crystal & system & method & remark & O 1s XPS binding energy shift (initial-state approximation) referenced to the mean of all O sites in the defect-free film [eV] & O 1s binding energy shift without final-state effects, relative to the same atom in the absence of the defect [eV] \\
\hline
non-crystalline InGaZnO$_4$ & O atom (bonded to 2 In, 1 Ga and 1 Zn; 3.33 Å from the defect) at interstitial H (charge -1; as a hydroxyl; nearest metals Zn at 2.3 Å, Ga at 2.4 Å, Zn at 2.6 Å, Ga at 2.7 Å and Zn at 2.7 Å) & r2SCAN & not checked against measurements; a learned potential made the glass; the structure isn't a minimum in HSE06; it may ionize in a larger cell; metals trap two of the electrons, and in HSE06 such forms are almost never as stable as charge +1; includes a lasting rearrangement of the glass; without the cell's charged background, about 0.2 eV higher per unit of positive charge; with the core hole its sign may differ & 0.34 & 0.09 \\